Computed values

Formula	Symmetry	Functional	Mean atomic volume [Å3/atom]
FrLiPbO₃	#11	r2SCAN meta-GGA	18
ScPdIn	P-62m	r2SCAN meta-GGA	19
CaHCl₃	#14	r2SCAN+rVV10	21
V₁₁Fe	#71	r2SCAN meta-GGA	13
YScPdCu	Amm2	r2SCAN meta-GGA	20
Sc₃ZrAl₈	#160	r2SCAN meta-GGA	18
Hf₆In₂S	#225	r2SCAN meta-GGA	21
Y₆Mg₂ON	#225	r2SCAN meta-GGA	23
Zr(NH₂)₂F₂	#12	r2SCAN+rVV10	10
WFeP	#62	r2SCAN meta-GGA	12
HfFeZn₂	#63	r2SCAN meta-GGA	15
CaPdAu₅	#119	r2SCAN meta-GGA	19
Cs₃La₂BiSe₆	#12	r2SCAN+rVV10	35
Ag₂ScGaSe₄	#82	r2SCAN+rVV10	26
CuAu₆Sb	#123	r2SCAN meta-GGA	18
La2LuSe3	P-3m1	r2SCAN+rVV10	26